{"formula": "NiAuIn intermetallic", "sg": "Imma, no. 74", "case": "+3% axial strain along [010] at fixed cross-section", "xc": "BLYP", "DOS within ~0.2 eV of E_F [states/eV per atom]": 0.357, "strain energy per atom [meV/atom]": 4.886, "uniaxial stress σ (positive in tension) [GPa]": 2.571}
{"formula": "orthorhombic NiGe", "sg": "Pnma", "case": "-3% biaxial strain in the (001) plane, other dimensions held", "xc": "HSE06", "DOS within ~0.2 eV of E_F [states/eV per atom]": 0.191, "strain energy per atom [meV/atom]": 30.36, "average in-plane stress (tensile positive) [GPa]": -13.27}
{"formula": "Ti2Pt intermetallic", "sg": "I4/mmm, no. 139", "xc": "WC", "DOS within ~0.2 eV of E_F [states/eV per atom]": 0.601, "Fermi-surface average of v_F [10⁵ m/s]": 4.671}
{"formula": "tantalum tetrafluoride", "sg": "I4/mmm, no. 139", "xc": "LDA (VWN)", "DOS within ~0.2 eV of E_F [states/eV per atom]": 0.572}